Computed values

Calculations on Ti3PtB4 [Pmmm] with BLYP yield an electronic density of states near the Fermi level (within about 0.2 eV) of 0.344 states/eV per atom.
With PBEsol, we obtain for ilmenite-type ZnSnO₃ a lowest optical phonon frequency at Γ (imaginary shown as negative) of 113.2 1/cm, a ⟨ε∞⟩ of 4.854, a static refractive index n(0) averaged over directions of 2.203 and a birefringence Δn (ne − no) of -0.072.
With r²SCAN, we obtain for ZnGa2GeN4 [Pm] a volumetric mass density of 6.074 g/cm^3, an avg. NN distance rNN of 1.891 Å, a lattice parameter a of 5.183 Å, a lattice constant b of 3.158 Å, a lattice parameter c of 5.570 Å and a conventional unit-cell parameter β of 90.01 °.
Calculations on intermetallic NiLi₇ [Fm3̄m] with r²SCAN yield a volumetric mass density of 1.367 g/cm^3, an avg. NN distance rNN of 2.846 Å, a lattice parameter a of 8.049 Å and a mean distance d_avg of the 12 nearest atoms from the Li site of 2.846 Å.